formula	space group	theory	remark	bulk over shear modulus	longitudinal sound speed [km/s]	transverse sound speed [km/s]	mean sound speed [km/s]	Debye temperature [K]	minimum lattice thermal conductivity [W/(m K)]
Sc3ZrGa12	P4/mmm, tetragonal	r2SCAN	metallic, and in good metals electrons carry most of the heat	2.39	4.58	2.38	2.66	308	0.79
K2Li(SCN)3	Pna2_1, orthorhombic	r2SCAN	-	2.02	4.03	2.20	2.46	268	0.63
BaRhPt2In4	R-3m, rhombohedral	r2SCAN	metallic, and in good metals electrons carry most of the heat	2.35	3.35	1.75	1.95	204	0.47
C20H8F12N2O8Ru2	P-1, triclinic	r2SCAN+rVV10	-	2.30	3.06	1.60	1.79	236	0.68